DFT results

Formula & Symmetry & System & Theory & Remark & Result \\
\hline
Bi4SnS7 & P-3m1, no. 164 & - & DFT-LDA & without LO-TO splitting & highest zone-center phonon 263 cm⁻¹ \\
Co7Al & Fm-3m & - & DFT-LDA & - & magnetic moment 1.2 μB per atom \\
WTaB & Cmcm, no. 63 & - & HSE & - & volume 13 Å³ per atom \\
Bi2Pd8PtNi & C2/m, no. 12 & at 3 GPa & r²SCAN & - & density of states within about 0.4 eV of the Fermi level 0.803 states/eV per atom \\